Calculated properties

Calculations on a neutral Pt vacancy (site 3 of 3) in La2Pt4Ga3Si (C222) (30-atom cell, from the pure elements) with SCAN+rVV10 (remark: doubtful: it includes the strain energy of another functional's geometry) yield an E_f of 3.60 eV.
With LDA, we obtain for a neutral phosphorus-site vacancy (V(P)) in Ga3PAs2 (C222, No. 21) (24-atom simulation cell, with respect to the elemental phases) (remark: doubtful: it includes the strain energy of another functional's geometry) an E_f of 3.30 eV.
Calculations on a neutral tellurium-site vacancy (V(Te)) (site 1 of 2) in Sc8Si3Te4Se (R-3m, No. 166) (32-atom simulation cell, with respect to the elemental phases) with SevenNet-l3i5 (machine-learned potential) yield an E_f of 3.08 eV.
Calculations on a neutral silicon-site vacancy (v(Si)) (next to 2 Si, 2 Ti and 2 V) in TiTa2VSi8 (C2, No. 5) (36-atom simulation cell, with respect to the elemental phases) with PBEsol yield an E_f of -0.55 eV.
With r²SCAN, we obtain for a neutral titanium antisite on the hafnium site (Ti(Hf)) (next to 2 C and 4 N) in Hf3TiC2N2 (P4/mmm, No. 123) (32-atom simulation cell, with respect to the elemental phases) an E_f of 0.38 eV.
With PET-MAD-S 1.6 (machine-learned potential), we obtain for a neutral tellurium-site vacancy (V(Te)) (site 6 of 6) in MgCd4HgTe6 (Cm, No. 8) (36-atom simulation cell, with respect to the elemental phases) an E_f of 2.11 eV.
With LDA, we obtain for a neutral yttrium-site vacancy (V(Y)) (next to 12 Ni and 4 Y) in MgY3Ni8 (Cm, No. 8) (36-atom simulation cell, with respect to the elemental phases) (remark: doubtful: it includes the strain energy of another functional's geometry) an E_f of 1.97 eV.
With r2SCAN+D3(BJ), we obtain for a neutral magnesium antisite on the aluminum site (Mg(Al)) (next to 4 Al and 8 Li) in Li3MgAl4 (P-4m2, No. 115) (32-atom simulation cell, with respect to the elemental phases) (remark: doubtful: it includes the strain energy of another functional's geometry) an E_f of 0.04 eV.
With PBEsol, we obtain for a neutral Zn vacancy (site 3 of 3) in MgCd2Zn3Te6 (Pmm2) (24-atom cell, from the pure elements) an E_f of 2.48 eV.
Calculations on a neutral Al-on-Rh antisite in RhPdCuAl (F-43m) (32-atom cell, from the pure elements) with HSE06 (remark: doubtful: it includes the strain energy of another functional's geometry) yield an E_f of 1.18 eV.
With HSE06, we obtain for a neutral hydrogen interstitial defect (H(i)) in Y7Pt3 (P6_3mc, No. 186) (platinum-rich, 40 atoms/cell) (remark: doubtful: it includes the strain energy of another functional's geometry) an E_f of -1.34 eV.
Calculations on a neutral lithium interstitial defect (Li(i)) in Ag2TcI6 (R-3, No. 148) (36-atom simulation cell, with respect to the elemental phases) with MACE-MPA-0 (machine-learned potential) (remark: doubtful: it includes the strain energy of another functional's geometry) yield an E_f of -1.56 eV.